Calculated properties

Formula, Case, Functional, Remark, Result
one gallium atom incorporated on the silicon sublattice in the outermost plane of the silicon-terminated (021) face of ZrSi₂, axes c < a < b, RPBE on rescaled rev-vdW-DF2 geometries, the same calculation in rev-vdW-DF2 missed its lab check on pure metals, "ΔE_sub (Ga from GaH₃(g) − 3/2 H₂(g), Si to Si(s)) -1.05 eV; energy of the impurity at this site relative to the same kind of site 5.6 Å deep (negative means more stable here) -0.20 eV"
Ge in place of one Co atom 1.9 Å below the Co/Si-terminated CoSi2(110) surface, -, BEEF-vdW on rescaled rev-vdW-DF2 geometries, "the same calculation in rev-vdW-DF2 missed its lab check on pure metals; metastable, as a structure with a displaced host atom lies lower", "Ge-for-Co substitutional energy E_subst (reference states: pure solid Ge, pure ferromagnetic solid Co) 2.33 eV; energy of the impurity at this site relative to the same kind of site 3.8 Å deep (negative means more stable here) -0.15 eV"